formula  space group  case  theory  result
ordered ZnS0.25Se0.5Te0.25  I-4, No. 82  neutral Se vacancy (site 1 of 2), 32-atom supercell, elemental reference states  DFT-PBEsol  defect formation enthalpy ΔHf 3.6 eV
(100) ordered PbS0.5Se0.25Te0.25 surface  C2/m, No. 12  14.0 Å thin film  DFT-r2SCAN  electron affinity 4.1 eV